First-principles data

an independent-particle absorption spectrum (r²SCAN+rVV10, shifted to G0W0's gap) gives NaNbTe2 (P-6m2) a theoretical energy of the absorption threshold above the fundamental gap of 0.48 eV.

r²SCAN+rVV10 predicts that YRh3Ga2 (P6/mmm) has a heat of formation of -0.82 eV per atom.

Boltzmann equation in PET-MAD, on a structure that the potential relaxed and DFT didn't gives baddeleyite-type tantalum oxynitride (temperature: 300) an isotropic average of the lattice thermal conductivity κ<sub>l</sub> at 300 K from MLP-based BTE calculations of 22.02 W/m·K, a MLIP-BTE lattice thermal conductivity κ<sub>L</sub> in the best-conducting direction at 300 K of 23.14 W/m·K, a lattice thermal conductivity along the least conductive direction at 300 K (BTE, machine-learned potential) of 20.26 W/m·K, a ratio of κ<sub>L</sub> along the most conductive direction to that along the least conductive at 300 K (Boltzmann transport, ML interatomic potential) of 1.14, an average lattice thermal conductivity without isotope scattering at 300 K from the Boltzmann transport equation with a machine-learned interatomic potential of 22.04 W/m·K and a mean relative phonon linewidth at 300 K (BTE, machine-learning potential) of 0.9 %.

r²SCAN gives BST50 (R3m) a r2SCAN electronic dielectric constant of 5.50. In experiments on Ba0.5Sr0.5TiO3 (alloy, Pm-3m), the electronic permittivity is 5.48 (298 K, square of refractive index, film deposited at 50% OMR, refractive index squared).

r²SCAN gives rock-salt LaSe (Fm-3m) a theoretical bandgap of 0.00 eV. As measured, it has a band gap of 0 eV (NaCl type, a metal, no gap).

r²SCAN with independent particles and HSE06's gap gives the potassium sodium gold hydride KNaAu<sub>2</sub>H<sub>6</sub> (P4/nmm) a theoretical maximum solar cell efficiency for a film 50 nm thick of 24.6 %.

PBEsol predicts that LuAg4In (F-43m) has a bulk resistivity at room temperature of 35.2 μΩ-cm.

r²SCAN gives HgPSeS<sub>2</sub> (P-1) a DOS effective mass of electrons m<sub>de</sub> of 0.55 m_e, a smallest principal value of the conduction-band effective mass tensor of 0.32 m_e, an electron effective mass in the heaviest direction of 1.23 m_e, an energy of the next band above the CBM at the same k-point, relative to the CBM of 0.73 eV, a DOS effective mass m<sub>d</sub>* for holes of 1.22 m_e and an effective hole mass m<sub>h</sub>* along the direction of smallest mass of 0.42 m_e.

r²SCAN, for the best-conducting or the mean polarisation gives the hafnium nickel silicide HfNi<sub>2</sub>Si<sub>2</sub> (I4/mmm) (remark: above a zero of ε1 at 1.93 eV that is too damped to count) a first plasmon energy E<sub>p</sub> (best-conducting or mean polarisation) of 18.83 eV.

PBEsol gives MgN6 (P63/m) a mass density of 1.86 g/cm³ and a total DOS at the Fermi energy of 0.84 per eV per atom.

r²SCAN+U gives ferrous fluoride (Pbca) a mass density of 4.60 g/cm³ and an energy above the lowest-energy combination of other phases of 29 meV atom⁻¹. Measurements on FeF2 (rutile, P42/mnm) find a density of 4.28 g/cm³.

r²SCAN+rVV10 gives MoB<sub>2</sub>O<sub>6</sub> (Cm) an atomic volume of 14.8 Å^3/atom.

rev-vdW-DF2 gives Rb<sub>2</sub>Cu<sub>2</sub>GeS<sub>4</sub> (C222) a mass density of 3.75 g/cm³.

PBEsol gives RhSi (Pnma) a total magnetic moment per atom of 0.00 μB per atom.

r²SCAN+rVV10 predicts that the lithium indium oxide Li<sub>5</sub>InO<sub>4</sub> (P2/m) has a heat of formation of -2.00 eV per atom.

r²SCAN+rVV10 gives AgHg2AsBr2 (I-42d) a mass density of 6.91 g/cm³, an energy above the lowest-energy combination of other phases of 46 meV atom⁻¹ and a cohesive energy per atom of 2.08 eV per atom.

r²SCAN+rVV10 predicts that the thallium aluminum sulfide TlAlS<sub>2</sub> (I-4m2) has a heat of formation of -0.99 eV per atom.

a learned potential, quasi-harmonic to first order, on a structure that the potential relaxed and DFT didn't predicts that the iridium zinc germanide Ir<sub>2</sub>ZnGe (Fm-3m) has an axial thermal expansivity (1/c)(dc/dT) at 300 K from an ML potential of 9.5 ppm/°C.

r²SCAN predicts that the calcium palladium arsenide CaPdAs (Pnma) has a mass density of 6.23 g/cm³, an energy above the lowest-energy combination of other phases of 13 meV atom⁻¹, a cohesive energy per atom of 4.06 eV per atom and a total DOS at the Fermi energy of 0.47 per eV per atom.

HSE06 gives the Ca-Zn-Sn compound CaZnSn (F-43m) a heat of formation of -0.34 eV per atom.

r²SCAN predicts that the barium niobium cobalt arsenide BaNbCoAs<sub>2</sub> (I-4m2) has a mass density of 6.60 g/cm³, a cohesive energy per atom of 4.56 eV per atom and a total DOS at the Fermi energy of 0.168 per eV per atom.

phonons alone in r²SCAN, at 300 K gives the Lu-Cu-Al compound LuCuAl (P-62m) an electron MFP at 300 K from r²SCAN of 6.6 nm.

r²SCAN gives K3Ag3N2 (R-3m) an atomic volume of 21.5 Å^3/atom.

PBEsol predicts that Sc2TcRh (Fm-3m) has a logarithmically averaged phonon energy ħω_log of 17.7 meV, a clean-limit London penetration depth of 36 nm, a clean-limit coherence length of 850 nm and an electron–phonon coupling constant times mean square phonon energy of 171 meV².

phonons alone in r²SCAN, at 300 K predicts that NaZr<sub>2</sub>CO<sub>2</sub> (P-3m1) has an electron MFP at 300 K from r²SCAN of 6.7 nm.

r²SCAN predicts that the K-Sr-Cu compound KSr<sub>3</sub>Cu<sub>4</sub> (P-6m2) has a bulk resistivity at room temperature of 11.2 μΩ-cm.

r²SCAN predicts that YSF (Pnma) has a total magnetic moment per atom of 0.00 μB per atom.

HSE06 with spin-orbit coupling predicts that TlBS<sub>2</sub> (R-3c) has a theoretical bandgap of 2.43 eV.

r²SCAN+rVV10 gives the barium actinium gold silicide Ba<sub>2</sub>AcAu<sub>3</sub>Si<sub>3</sub> (P3m1) a heat of formation of -0.74 eV per atom.

HSE06 gives LuCuS2 (Pnma) a theoretical bandgap of 2.71 eV.

r²SCAN predicts that the zirconium rhodium silicide ZrRh<sub>6</sub>Si<sub>4</sub> (P-6m2) has an energy above the lowest-energy combination of other phases of -25 meV atom⁻¹ and a total DOS at the Fermi energy of 0.34 per eV per atom.

PBEsol gives ThCr2Si2-type BaRh<sub>2</sub>As<sub>2</sub> a total magnetic moment per atom of 0.00 μB per atom.